Simulation summary

NaYOsH6 [F-43m] was studied in r2SCAN, static, by perturbation theory, where its powder-averaged static SHG coefficient equals 18.45 pm/V and its largest static nonlinear optical coefficient d for parallel polarisations equals 25.21 pm/V.

Within r2SCAN, static, by perturbation theory, SnCdLi2S4 [Pmn2_1, no. 31] is found to have a powder-averaged static SHG coefficient of 5.74 pm/V and a largest static nonlinear optical coefficient d for parallel polarisations of 11.60 pm/V.

lead zirconate titanate 50/50 [Cm, no. 8] was studied in r2SCAN, static, by perturbation theory, where its powder-averaged static SHG coefficient equals 7.74 pm/V and its largest static nonlinear optical coefficient d for parallel polarisations equals 13.21 pm/V.

Within r2SCAN, static, by perturbation theory, LGS [P3, no. 143] is found to have a powder-averaged static SHG coefficient of 1.55 pm/V and a largest static nonlinear optical coefficient d for parallel polarisations of 2.22 pm/V.